Q: What does r²SCAN give for YCu10Zn2 (Fmmm)?
A: The mean Bader charge (Y) is 1.77 e, the mean Bader charge (Cu) is -0.17 e and the mean Bader charge (Zn) is -0.01 e.

Q: What does r²SCAN give for YCo4B4 (P42/n)?
A: The resistivity times mean free path along worst axis is 76.8 ×10⁻¹⁶ Ω m².

Task: estimate the r²SCAN result for Y2ZnRhO6 (P21/c).
Answer: field gradient Vzz (Y) -7.50 ×10²¹ V/m², field gradient's asymmetry (Y) 0.52, field gradient Vzz (Zn) 2.02 ×10²¹ V/m², field gradient's asymmetry (Zn) 0.75, quadrupole coupling size (Zn) 5.96 MHz and highest NQR line (Zn) 1.64 MHz

Task: estimate the r²SCAN result for Sr3Mg4Ge4 (Immm).
Answer: interband onset 0.34 eV, sunlight absorbed by an opaque piece 52 %, daylight through a 10 nm film 17 %, width of hyperbolic range 0.00 eV and mean interband ε2 from 800 to 2500 nm 3.3